Calculated properties

With DFT (PBE), we obtain for Zr₃NbN₄ (Cmmm) a density of states within about 0.2 eV of the Fermi energy of 0.377 states/eV per atom.
Calculations on Sc₂AlGaAs₄ (P4/mmm) with MS2 yield a density of states within about 0.2 eV of the Fermi energy of 0.322 states/eV per atom.
With SevenNet-l3i5 (machine-learned potential), we obtain for CdZnS₂ (P4̄m2) (-0.5% biaxial strain in the (110) plane) a mean atomic volume of 23.0 Å³/atom.
Calculations on Ru₄HfTaSi₄ (P4/mmm) with r2SCAN meta-GGA yield a mass density of 9.659 g/cm³, a mean nearest-neighbor separation of 2.459 Å, a unit cell dimension a of 4.033 Å, a lattice parameter c of 9.258 Å and an average nearest-neighbor distance at the 18-coordinate Ta site of 3.106 Å.
Calculations on a sheet of CdSn5O6 (on the lattice of MgSn5O6) with PBE+D3(BJ)+U yield a calculated Eg^dir of 1.573 eV.
With PBE+D3(BJ), we obtain for CaCuOS (Pmmm) a Fermi-surface average of vF of 5.907 10⁵ m/s.
Calculations on Lu₂Si₂O₇ (C2/m) (-2.4% uniaxial strain along [100]) with PET-OMat-S (machine-learned potential) yield an E_strained − E_unstrained of 5.150 meV/atom and a uniaxial normal stress (compression negative) of -5.307 GPa.
Calculations on GeBiSbS₄ (R3m) with rVV10 (remark: without LO-TO splitting) yield a top zone-centre optical mode of 270 cm^-1.